An O atom (bonded to 2 In and 1 Ga; 2.91 Å from the defect) at an O vacancy holding one H (charge +1; as H on metal; the missing O was bonded to 2 In and 1 Ga; nearest metals Ga at 1.8 Å, In at 2.2 Å, In at 2.3 Å, In at 3.6 Å and Ga at 3.7 Å) in amorphous In-Ga-Zn oxide (In:Ga:Zn = 3:2:1) was studied in LAK on r2SCAN geometries (remark: such values missed their lab check; a learned potential made the glass), where its ¹⁷O NMR quadrupolar coupling parameter C_Q equals 4.06 MHz.

Within LAK on r2SCAN geometries, an O atom (bonded to 2 Ga and 1 Zn; 3.19 Å from the defect) at interstitial H (charge -1; as H on metal; nearest metals Zn at 1.6 Å, Ga at 2.1 Å, Ga at 2.4 Å, Zn at 3.0 Å and Zn at 3.1 Å) in a-GaZnO (Ga:Zn = 1:1) (remark: such values missed their lab check; a learned potential made the glass; usually not the lowest form at this charge; the sign means little, as η is near 1) is found to have a ¹⁷O NMR quadrupolar coupling parameter C_Q of -3.94 MHz.

Within LAK on r2SCAN geometries, an O atom (bonded to 4 Zn; 3.58 Å from the defect) at an O vacancy with one H 2.6 Å away (charge -1; as H on metal; the missing O was bonded to 4 Zn; the metals nearest to the vacant site are Zn at 1.5 Å, Zn at 1.6 Å, Zn at 1.8 Å, Zn at 2.1 Å and Zn at 3.5 Å) in a-GaZnO (Ga:Zn = 1:2) (remark: such values missed their lab check; a learned potential made the glass; metals trap two of the electrons, and in HSE06 such forms are almost never as stable as charge +1) is found to have a ¹⁷O NMR quadrupolar coupling parameter C_Q of 2.72 MHz.

Within r²SCAN, an O atom (bonded to 3 Ga; 2.56 Å from the defect) at an O vacancy holding one H (charge -1; as H on metal; the missing O was bonded to 3 Ga; nearest metals Ga at 1.9 Å, Ga at 1.9 Å, Ga at 2.0 Å, Ga at 2.6 Å and Ga at 3.2 Å) in amorphous Ga2O3 (remark: such values missed their lab check; a learned potential made the glass; metals trap two of the electrons) is found to have a ¹⁷O NMR quadrupolar coupling parameter C_Q of 6.51 MHz and an asymmetry parameter of the nuclear quadrupole interaction of 0.38.

Within HSE06 on r2SCAN geometries, an O atom (bonded to 2 In and 2 Zn; 3.39 Å from the defect) at two interstitial H from a split H2 (charge 0; as one H on metal and a hydroxyl; the metals nearest to either H are Zn at 1.6 Å, Zn at 2.4 Å, In at 2.5 Å, Zn at 2.6 Å and In at 2.7 Å) in a-InZnO (In:Zn = 2:1) (remark: such values missed their lab check; a learned potential made the glass) is found to have a ¹⁷O NMR quadrupolar coupling parameter C_Q of -1.79 MHz.

An O atom (bonded to 2 In and 1 Ga at 1.85 to 2.35 Å) in a-InGaO (In:Ga = 1:2) (quenched structure 8, no defects) was studied in LAK on r2SCAN geometries (remark: such values missed their lab check; a learned potential made the glass), where its ¹⁷O NMR quadrupolar coupling parameter C_Q equals 5.23 MHz.

An O atom (bonded to 4 In at 2.15 to 2.63 Å) in a-InZnO (In:Zn = 5:1) (quenched structure 5, no defects) was studied in r2SCAN with semicore states (remark: such values missed their lab check; a learned potential made the glass), where its ¹⁷O NMR quadrupolar coupling parameter C_Q equals 3.51 MHz.

An O atom (bonded to 3 In and 1 Ga; to 2 In and 1 Ga without the defect; 3.38 Å from the defect) at an O vacancy with one H 3.2 Å away (charge -1; as H on metal; the missing O was bonded to 1 In and 2 Ga; the metals nearest to the vacant site are In at 1.7 Å, Ga at 1.7 Å, Ga at 2.2 Å, Ga at 2.6 Å and Ga at 3.5 Å) in a-InGaO (In:Ga = 1:1) was studied in r²SCAN (remark: such values missed their lab check; a learned potential made the glass; metals trap two of the electrons, and in HSE06 such forms are almost never as stable as charge +1; includes a lasting rearrangement of the glass), where its ¹⁷O NMR quadrupolar coupling parameter C_Q equals 3.39 MHz and its asymmetry parameter of the nuclear quadrupole interaction equals 0.89.

Within LAK on r2SCAN geometries, an O atom (bonded to 3 In and 1 Zn; 3.89 Å from the defect) at an O vacancy with one H 2.2 Å away (charge -1; as H on metal; the missing O was bonded to 2 Ga and 1 Zn; the metals nearest to the vacant site are Ga at 1.6 Å, Ga at 1.6 Å, Zn at 2.1 Å, Ga at 3.2 Å and Zn at 3.4 Å) in amorphous InGaZnO4 generated with a cooling rate of 3 K/ps (remark: such values missed their lab check; a learned potential made the glass; metals trap two of the electrons, and in HSE06 such forms are almost never as stable as charge +1) is found to have a ¹⁷O NMR quadrupolar coupling parameter C_Q of 2.24 MHz.

An O atom (bonded to 3 Ga; 3.63 Å from the defect) at interstitial H (charge -1; as a hydroxyl; nearest metals Ga at 2.4 Å, Zn at 2.5 Å, Zn at 2.7 Å, Ga at 3.2 Å and Ga at 3.2 Å) in a-GaZnO (Ga:Zn = 2:1) was studied in r²SCAN (remark: such values missed their lab check; a learned potential made the glass; metals trap two of the electrons), where its ¹⁷O NMR quadrupolar coupling parameter C_Q equals 6.00 MHz and its asymmetry parameter of the nuclear quadrupole interaction equals 0.09.

Within LAK on r2SCAN geometries, an O atom (bonded to 4 In at 2.12 to 2.22 Å) in amorphous In2O3 (quenched structure 6, no defects) (remark: such values missed their lab check; a learned potential made the glass; the sign means little, as η is near 1) is found to have a ¹⁷O NMR quadrupolar coupling parameter C_Q of -1.06 MHz.

An O atom (bonded to 3 Ga at 1.86 to 1.88 Å) in amorphous Ga-Zn oxide (Ga:Zn = 5:1) (defect-free, quenched sample 7) was studied in LAK on r2SCAN geometries (remark: such values missed their lab check; a learned potential made the glass), where its ¹⁷O NMR quadrupolar coupling parameter C_Q equals 5.84 MHz.

An O atom (bonded to 3 In and 1 Zn at 1.98 to 2.18 Å) in a-InZnO (In:Zn = 1:2) (quenched structure 3, no defects) was studied in r2SCAN with semicore states (remark: such values missed their lab check; a learned potential made the glass), where its ¹⁷O NMR quadrupolar coupling parameter C_Q equals -1.84 MHz.

Within LAK on r2SCAN geometries, an O atom (bonded to 2 In and 2 Zn; 3.91 Å from the defect) at an O vacancy holding one H (charge +1; as H on metal; the missing O was bonded to 1 In and 2 Zn; nearest metals Zn at 1.7 Å, Zn at 1.9 Å, In at 2.2 Å, Zn at 3.3 Å and Zn at 3.5 Å) in amorphous In-Zn oxide (In:Zn = 1:1) (remark: such values missed their lab check; a learned potential made the glass) is found to have a ¹⁷O NMR quadrupolar coupling parameter C_Q of -2.43 MHz.

Within LAK on r2SCAN geometries, an O atom (bonded to 2 Ga and 1 Zn at 1.81 to 1.98 Å) in amorphous mixed oxide of indium, gallium and zinc in the atomic proportions 2:1:2 (quenched structure 5, no defects) (remark: such values missed their lab check; a learned potential made the glass; the sign means little, as η is near 1) is found to have a ¹⁷O NMR quadrupolar coupling parameter C_Q of -4.37 MHz.

Within r²SCAN, an O atom (bonded to 1 In and 1 Ga; 2.86 Å from the defect) at an O vacancy (charge +2; the missing O was bonded to 4 In; nearest metals In at 2.2 Å, In at 2.5 Å, In at 2.6 Å, In at 2.7 Å and In at 3.1 Å) in amorphous In-Ga-Zn oxide (In:Ga:Zn = 3:1:1) (remark: such values missed their lab check; a learned potential made the glass) is found to have a ¹⁷O NMR quadrupolar coupling parameter C_Q of 4.90 MHz and an asymmetry parameter of the nuclear quadrupole interaction of 0.52.

Within HSE06 on r2SCAN geometries, an O atom (bonded to 1 In and 2 Ga; to 2 In and 1 Ga without the defect; 2.33 Å from the defect) at interstitial H (charge -1; as a hydroxyl; nearest metals Ga at 2.2 Å, In at 2.6 Å, Ga at 2.8 Å, Ga at 2.8 Å and Ga at 3.1 Å) in a-InGaO (In:Ga = 1:5) (remark: such values missed their lab check; a learned potential made the glass; metals trap two of the electrons, and in HSE06 such forms are almost never as stable as charge +1; includes a lasting rearrangement of the glass) is found to have a ¹⁷O NMR quadrupolar coupling parameter C_Q of 3.97 MHz.

An O atom (bonded to 1 In, 2 Ga and 1 Zn; 3.99 Å from the defect) at an O vacancy (charge 0; the missing O was bonded to 3 In and 1 Ga; nearest metals Ga at 1.6 Å, In at 1.8 Å, In at 2.6 Å, In at 2.7 Å and Ga at 3.2 Å) in amorphous mixed oxide of indium, gallium and zinc in the atomic proportions 1:4:1 was studied in r²SCAN (remark: such values missed their lab check; a learned potential made the glass), where its ¹⁷O NMR quadrupolar coupling parameter C_Q equals 2.53 MHz and its asymmetry parameter of the nuclear quadrupole interaction equals 0.47.

Within r²SCAN, an O atom (bonded to 2 Ga and 1 Zn; to 2 Ga and 2 Zn without the defect; 3.04 Å from the defect) at interstitial H (charge +1; as a hydroxyl; nearest metals Ga at 2.2 Å, Zn at 2.3 Å, Zn at 2.3 Å, Zn at 2.7 Å and Zn at 2.8 Å) in amorphous In-Ga-Zn oxide (In:Ga:Zn = 1:3:6) (remark: such values missed their lab check; a learned potential made the glass; includes a lasting rearrangement of the glass) is found to have a ¹⁷O NMR quadrupolar coupling parameter C_Q of 4.28 MHz and an asymmetry parameter of the nuclear quadrupole interaction of 0.68.

An O atom (bonded to 2 Ga and 1 Zn; to 2 Ga and 2 Zn without the defect; 3.73 Å from the defect) at interstitial H (charge -1; as H on metal; nearest metals In at 1.8 Å, In at 2.1 Å, Zn at 3.0 Å, In at 3.1 Å and In at 3.4 Å) in amorphous mixed oxide of indium, gallium and zinc in the atomic proportions 4:1:1 was studied in LAK on r2SCAN geometries (remark: such values missed their lab check; a learned potential made the glass; usually not the lowest form at this charge), where its ¹⁷O NMR quadrupolar coupling parameter C_Q equals -4.12 MHz.

Within LAK on r2SCAN geometries, an O atom (neighbours In at 2.09 Å (which has 5 O), In at 2.16 Å (6 O), In at 2.21 Å (5 O); 2.58 Å from the defect) at interstitial H (charge -1; as H on metal; nearest metals In at 1.7 Å, In at 2.0 Å, In at 3.0 Å, In at 3.3 Å and In at 3.4 Å) in amorphous In-Ga oxide (In:Ga = 3:1) (remark: such values missed their lab check; a learned potential made the glass; usually not the lowest form at this charge) is found to have a ¹⁷O NMR quadrupolar coupling parameter C_Q of 3.99 MHz and an asymmetry parameter of the nuclear quadrupole interaction of 0.38.

An O atom (bonded to 3 Ga at 1.85 to 2.02 Å) in a-InGaO (In:Ga = 2:1) (quenched structure 3, no defects) was studied in LAK on r2SCAN geometries (remark: such values missed their lab check; a learned potential made the glass), where its ¹⁷O NMR quadrupolar coupling parameter C_Q equals 3.73 MHz.

Within LAK on r2SCAN geometries, an O atom (bonded to 1 In and 2 Ga at 1.83 to 2.24 Å) in amorphous mixed oxide of indium, gallium and zinc in the atomic proportions 2:3:1 (quenched structure 5, no defects) (remark: such values missed their lab check; a learned potential made the glass) is found to have a ¹⁷O NMR quadrupolar coupling parameter C_Q of 3.51 MHz.

An O atom (bonded to 4 In; 3.47 Å from the defect) at interstitial H (charge -1; as H on metal; nearest metals In at 1.7 Å, Zn at 2.2 Å, Ga at 3.0 Å, In at 3.1 Å and In at 3.5 Å) in amorphous mixed oxide of indium, gallium and zinc in the atomic proportions 10:1:1 was studied in HSE06 on r2SCAN geometries (remark: such values missed their lab check; a learned potential made the glass; usually not the lowest form at this charge; includes a lasting rearrangement of the glass), where its ¹⁷O NMR quadrupolar coupling parameter C_Q equals 2.50 MHz.